Task: estimate the optB88-vdW//rev-vdW-DF2 result for adsorbed N(CH3)3 on the (111) surface of rhodium (1.01 nm² of surface per periodic cell).
Answer: average adsorption energy per adsorbate at a coverage of 1.0 nm⁻² (negative if bound) -1.40 eV, average adsorption energy per adsorbate at a coverage of 2.0 nm⁻² (negative if bound) -1.22 eV and average adsorption energy per adsorbate at a coverage of 3.0 nm⁻² (negative if bound) -1.06 eV

Task: estimate the r2SCAN+rVV10//rev-vdW-DF2 result for an adlayer of chd on Ru(10-11) (1.59 nm² cell, chd: 1,3-cyclohexadiene) (remark: not checked against measurements; at best metastable in rev-vdW-DF2).
Answer: average adsorption energy per adsorbate at a coverage of 0.6 nm⁻² (negative if bound) -3.22 eV and average adsorption energy per adsorbate at a coverage of 2.5 nm⁻² (negative if bound) -3.07 eV

Task: estimate the r2SCAN+rVV10//rev-vdW-DF2 result for an adlayer of PhEt on Mo(111) (1.2 nm² cell, PhEt: ethylbenzene) (remark: not checked against measurements).
Answer: average adsorption energy per adsorbate at a coverage of 0.8 nm⁻² (negative if bound) -2.38 eV, average adsorption energy per adsorbate at a coverage of 1.7 nm⁻² (negative if bound) -2.23 eV, average adsorption energy per adsorbate at a coverage of 2.5 nm⁻² (negative if bound) -2.09 eV and average adsorption energy per adsorbate at a coverage of 3.3 nm⁻² (negative if bound) -1.54 eV

Task: estimate the rev-vdW-DF2 result for AlCl-covered Al-terminated RuAl(100) (1.07 nm² of surface per periodic cell) (remark: not checked against measurements; at best metastable in rev-vdW-DF2).
Answer: average adsorption energy per adsorbate at a coverage of 11.2 nm⁻² (negative if bound) -1.48 eV